First-principles data

Formula	Space group	Functional	Result
PtFe6Ni7	P4/mmm	PBEsol+DMFT	largest lasting magnetic moment of any d shell in the paramagnetic regime 2.247 Bohr magnetons; max. instantaneous d moment 2.601 Bohr magnetons
Fe₃Pt₂	P6₃/mmc	HSE06 hybrid DFT	magnetic moment per atom 2.25 μB/atom